## orthorhombic perovskite calcium zirconium oxide
py-sc-fermi, on r²SCAN's energies with HSE06's band edges results
log10 of the free electron concentration in cm⁻³ at 300 K: 12.2
depth of EF below the CBM at 300 K: 0.42 eV
log₁₀ of the number of donor atoms incorporated in the lattice per cubic centimeter: 19.6

## Sr3WO6 [R-3]
py-sc-fermi, on r²SCAN's energies with HSE06's band edges results
log10 of the free electron concentration in cm⁻³ at 300 K: 6.5
depth of EF below the CBM at 300 K: 0.81 eV
log₁₀ of the number of donor atoms incorporated in the lattice per cubic centimeter: 20.2